## β-Si3N4(0001) with 6.0 NH2 and 6.0 NH per nm², band of the symmetric N-H stretch of NH2 bonded to Hf (2 modes per cell) at the reacting site after the step N-Hf(NH2)(NMe2)2* + NH3 → N-Hf(NH2)2(NMe2)* + HNMe2 (earlier: Hf(NMe2)4 binds at N-H and loses NMe2 as HNMe2, then NH3 replaces the grafted group's NMe2 with NH2, releasing HNMe2), 1.5 nm² cell
rev-vdW-DF2 results
remark: such values missed their lab check in r2SCAN+rVV10; the product may have lower forms
intensity-weighted mean harmonic frequency: 3403 cm^-1

## baddeleyite (zirconium dioxide), vacancy-tantalum pair (V_O–Ta_Zr), charge 0, spin 1/2, on the O site with 4 Zr at a mean 2.21 Å, about C1 symmetry, nucleus: O with 1 Ta at 2.04 Å and 2 Zr at 2.07 to 2.15 Å, 2.04 Å from the atom with the most spin
PBEsol on HSE06 geometries results
isotropic ¹⁷O hyperfine constant A_iso: 1.99 MHz
anisotropic part b of the ¹⁷O hyperfine interaction (A∥ = a_iso + 2b): -3.78 MHz
¹⁷O NQCC: -1.47 MHz
integrated spin magnetization in the atom's Voronoi volume: 0.049 electrons

## amorphous GeS2 network, one HF molecule
transition-state theory on r2SCAN on r2SCAN+rVV10 geometries results
remark: not checked against measurements; a learned potential made the glass; uncertain by an order of magnitude or more; a real film may be far more permeable
log10 P (P in mol m⁻¹ s⁻¹ Pa⁻¹, dilute gas, 200 °C, median of 5 cells): -15.5
log10 P (P in mol m⁻¹ s⁻¹ Pa⁻¹, dilute gas, 400 °C, median of 5 cells): -15.2

## antipolar orthorhombic (Pbca) ZrO2 co-doped with 6.25 cat.% Al and 3.12 cat.% W, stress-free, one quasi-random Zr29Al2WO64 cell
r2SCAN results
remark: not checked against measurements
pseudocubic lattice parameter, shortest axis: 5.014 Å
length of the middle pseudocubic axis: 5.079 Å
length of the longest pseudocubic cell edge: 5.237 Å

## clean (001)-oriented C54 TiSi2 surface, Cl atom (bonded to Ti of the surface; one of 2 alike) of reacted SiCl2 (split into Si (on Si and Ti) and 2 × Cl (on Ti)), coverage 0.64 per nm²
RPBE ΔSCF on r2SCAN+rVV10 geometries results
remark: not checked against measurements; the thin slab distorts; the surface is metastable, as it has a lower form; other products may be lower
Cl 2p3/2 BE shift (after adding the work function of the surface without adsorbates, reference: Cl attached to Si in SiCl2 vapor): -4.40 eV

## non-crystalline In-Zn oxide of metal composition In:Zn = 1:2, O atom (bonded to 1 In and 3 Zn; 1.68 Å from the defect) at an O vacancy holding two H (charge +2; as one H on metal and a hydroxyl; the missing O was bonded to 1 In and 3 Zn; nearest metals Zn at 1.9 Å, Zn at 2.0 Å, In at 2.2 Å, Zn at 2.2 Å and Zn at 2.8 Å)
r2SCAN results
remark: not checked against measurements; a learned potential made the glass; without the cell's charged background, about 0.2 eV higher per unit of positive charge; with the core hole its sign may differ
O 1s XPS binding energy shift (initial-state approximation) referenced to the mean of all O sites in the defect-free film: 0.04 eV
ΔE_B(O 1s, initial state) with respect to the same site in the defect-free cell: 0.00 eV

## amorphous SiO2 on amorphous InGaZnO4 (model 2), In atom (bonded to 5 O at 2.05 to 2.23 Å and 1 F at 2.20 Å; bonded to the added F; 2.6 Å into the amorphous InGaZnO4 from the interface) at an O vacancy with added F (charge +1; 3.5 Å into the amorphous InGaZnO4 from the interface) in a stack
r2SCAN ΔSCF on HSE06 geometries results
remark: atoms' shifts narrowly missed their lab check; one small model of the interface
core-level shift (CLS) of In 3d from its mean binding energy inside the pristine (defect-free) amorphous InGaZnO4: 0.73 eV

## o-hafnia (Pca2_1), silicon-silicon pair (Si_Hf–Si_Hf), charge -1, spin 1/2, about C1 symmetry, nucleus: O with 1 Si at 1.67 Å and 2 Hf at 2.05 to 2.24 Å, 1.67 Å from the atom with the most spin
r2SCAN on HSE06 geometries results
remark: this charge is never the stable one; the electron may be partly the host's own; in a test radical the isotropic part was over 25% off the all-electron value
isotropic ¹⁷O hyperfine constant A_iso: -46.0 MHz
anisotropic part b of the ¹⁷O hyperfine interaction (A∥ = a_iso + 2b): -7.25 MHz

## O vacancy holding one H in amorphous Ga-Sn oxide (Ga:Sn = 1:1), mean over sites, Fermi level at the conduction band minimum, against ½O2 and ½H2
HSE06 results
remark: a learned potential made the glass; not checked against measurements
E^f (q = +1): 3.26 eV

## HfO2 (polar orthorhombic Pca2₁) doped with Gd on 6.25% of the cation sublattice and charge-balanced by vacancies on 1.56% of O sites, clamped to the polar phase's (111) plane at -3% biaxial strain, in its own lowest orientation, one quasi-random Hf30Gd2O63 cell
r2SCAN results
remark: not checked against measurements
energy referenced to the polar Pca21 film: -4.8 meV per formula unit

## Sc,H-codoped polar orthorhombic HfO2 (Pca2₁) with Sc on 6.25% of cation sites and H on 3.12% of anion sites, stress-free, one quasi-random Hf30Sc2O62H2 cell
r2SCAN results
remark: not checked against measurements
average high-frequency dielectric constant ε_∞: 4.72

## reaction Ir(C2H4)2(acac)* → Ir(C2H4)(acac)* + C2H4* on Ir(211) precovered with 1.6 acac per nm², 1.82 nm² cell, acac: acetylacetonate
harmonic transition-state theory on RPBE//rev-vdW-DF2 results
remark: the layer has a lower arrangement that the search missed; the barrier may be too high, as the path starts above the reactants' lowest state; the layer rearranges into a higher form than its reference, and a lower one may exist; the search may have missed a lower arrangement of the layer; DFT didn't follow the whole path; may be too fast, as any rise to the separated fragments isn't counted; the reactant is unbound in this method, so this means little
log10 k_f(200 °C) in s⁻¹: 7.6
log10 k_f(300 °C) in s⁻¹: 8.5
log10 k_f(400 °C) in s⁻¹: 9.0

## the reaction HCHO* → HCO* + H* on Ru(0001) precovered with 5.9 CH3 per nm², 1.02 nm² cell
harmonic transition-state theory on rev-vdW-DF2 results
remark: this method missed its lab check on clean surfaces' barriers; any barrier to entering the layer is left out
log10 of the reactive sticking probability at 300 °C, assuming no blocking by the layer: 0.0

## non-crystalline In-Zn oxide of metal composition In:Zn = 1:5, Zn atom (bonded to 4 O; 3.15 Å from the defect) at interstitial H (charge +1; as a hydroxyl; nearest metals Zn at 2.4 Å, Zn at 2.4 Å, Zn at 2.5 Å, Zn at 2.8 Å and Zn at 2.8 Å)
HSE06 on r2SCAN geometries results
remark: such values missed their lab check; a learned potential made the glass
nuclear quadrupole coupling constant C_Q of ⁶⁷Zn: -27.2 MHz

## amorphous In-Ga-Zn oxide (In:Ga:Zn = 1:4:1), Zn atom (bonded to 4 O at 1.94 to 2.06 Å), defect-free, quenched sample 7
r2SCAN results
remark: such values missed their lab check; a learned potential made the glass
nuclear quadrupole coupling constant C_Q of ⁶⁷Zn: -22.4 MHz
quadrupole asymmetry parameter η: 0.48

## gaseous SiCl3(SH), name: trichloro(sulfanyl)silane
G0W0@ωB97X-D3(BJ)//ωB97X-D3(BJ) results
remark: not checked against measurements
binding energy of occupied level 9, counted from the highest, with levels of like energy grouped: 23.6 eV
binding energy of occupied level 10, counted from the highest, with levels of like energy grouped: 25.6 eV
binding energy of occupied level 11, counted from the highest, with levels of like energy grouped: 26.8 eV